Simulation summary

Task: estimate the HSE06@PBE result for zircon-type HfSiO4 (+1.12% shear strain between [100] and [001]).
Answer: calculated lowest direct bandgap 7.651 eV